Formula & Space group & Method & Result \\
\hline
W$_{2}$CuSn & Pm, No. 6 & r2SCAN & net magnetization 0.00 μB/atom \\
Hf$_{2}$MoO$_{5}$ & P-1, No. 2 & r2SCAN & volumetric mass density 8.99 g/cc; decomposition energy ΔE$_{d}$ (compound minus competing phases) 249 meV atom⁻¹; atomisation energy per atom 7.07 eV per atom \\
ZrNb$_{2}$MnFe$_{4}$ & R3m, No. 160 & r2SCAN & B$_{0}$ 143 GPa \\
Cu2TaO4 & P-1 & r2SCAN & volumetric mass density 6.69 g/cc; decomposition energy ΔE$_{d}$ (compound minus competing phases) 46 meV atom⁻¹; atomisation energy per atom 5.70 eV per atom \\